DFT results

[ωB97X-D3(BJ)] gaseous NbOF⁺, doublet, cation of: fluorooxoniobium: zero-point energy = 0.130 eV
[ωB97X-D3(BJ)] gaseous CoMe(CO)4⁻, doublet, rearranged, anion of: tetracarbonyl(methyl)cobalt: zero-point energy = 1.875 eV
[ωB97X-D3(BJ)] gaseous CoOI⁺, quartet, rearranged, cation of: iodooxocobalt: zero-point energy = 0.087 eV
[ωB97X-D3(BJ)] gaseous Mo(acac)⁻, quintet, anion of: (acetylacetonato)molybdenum (remark: a ground state's spin is unsure): zero-point energy = 3.007 eV
[ωB97X-D3(BJ)] gaseous SnHEt, name: ethylhydridotin: zero-point energy = 1.896 eV
[ωB97X-D3(BJ)] gaseous IrCp(NCMe)⁺, doublet, cation of: (acetonitrile)(cyclopentadienyl)iridium: zero-point energy = 3.593 eV
[ωB97X-D3(BJ)] gaseous Se(NMe2)(OH)⁻, doublet, anion of: (dimethylamido)(hydroxo)selenium: zero-point energy = 2.542 eV
[ωB97X-D3(BJ)] gaseous InCl(AsH3), name: (arsine)chloroindium: zero-point energy = 0.674 eV, minimum harmonic frequency ω_min = 80 cm⁻¹, harmonic wavenumber of the highest-frequency mode = 2320 cm⁻¹
[ωB97X-D3(BJ)] gaseous Ti(NEtMe)2⁺, doublet, rearranged, cation of: bis(ethylmethylamido)titanium: zero-point energy = 6.038 eV
[ωB97X-D3(BJ)] gaseous SiMe2(NHSiMe3), name: dimethyl(trimethylsilylamido)silicon: zero-point energy = 5.503 eV
[ωB97X-D3(BJ)] gaseous Sb(SiH3)2, name: bis(silyl)antimony: zero-point energy = 1.364 eV
[ωB97X-D3(BJ)] gaseous CuCl(PMe3)⁻, doublet, anion of: chloro(trimethylphosphine)copper (remark: the ion is at best metastable): zero-point energy = 3.136 eV
[ωB97X-D3(BJ)] gaseous CrO2⁻, quartet, anion of: chromium dioxide: zero-point energy = 0.130 eV
[ωB97X-D3(BJ)] gaseous GeH2FCl⁻, doublet, anion of: chlorofluorogermane: zero-point energy = 0.465 eV, minimum harmonic frequency ω_min = 134 cm⁻¹, harmonic wavenumber of the highest-frequency mode = 2054 cm⁻¹
[ωB97X-D3(BJ)] gaseous SbO(OH)⁺, doublet, cation of: hydroxooxoantimony: zero-point energy = 0.413 eV
[ωB97X-D3(BJ)] gaseous WCl5(OH)⁻, doublet, anion of: pentachloro(hydroxo)tungsten: zero-point energy = 0.536 eV, minimum harmonic frequency ω_min = 86 cm⁻¹, harmonic wavenumber of the highest-frequency mode = 3875 cm⁻¹
[ωB97X-D3(BJ)] gaseous GaH2(NMe2)⁺, doublet, cation of: (dimethylamido)dihydridogallium: zero-point energy = 2.576 eV
[ωB97X-D3(BJ)] gaseous Ag(NH3)⁻, singlet, in loosely held pieces, anion of: amminesilver: zero-point energy = 0.960 eV, minimum harmonic frequency ω_min = 66 cm⁻¹, harmonic wavenumber of the highest-frequency mode = 3586 cm⁻¹
[ωB97X-D3(BJ)] gaseous GaMe3(NH3)⁺, doublet, cation of: amminetrimethylgallium: zero-point energy = 3.931 eV
[ωB97X-D3(BJ)] gaseous LuI⁺, doublet, cation of: lutetium monoiodide: zero-point energy = 0.015 eV, harmonic wavenumber (ωe) = 246 cm⁻¹
[ωB97X-D3(BJ)] gaseous CuH(dmap), name: (1-dimethylamino-2-propoxo)hydridocopper: zero-point energy = 4.920 eV
[ωB97X-D3(BJ)] gaseous HfH2F⁻, singlet, anion of: fluorodihydridohafnium: zero-point energy = 0.267 eV
[ωB97X-D3(BJ)] gaseous ZnMe(OPh)⁻, doublet, anion of: methyl(phenoxo)zinc: zero-point energy = 3.488 eV
[ωB97X-D3(BJ)] gaseous Ga(NH2)2⁺, singlet, cation of: diamidogallium: zero-point energy = 1.374 eV, minimum harmonic frequency ω_min = 134 cm⁻¹, harmonic wavenumber of the highest-frequency mode = 3700 cm⁻¹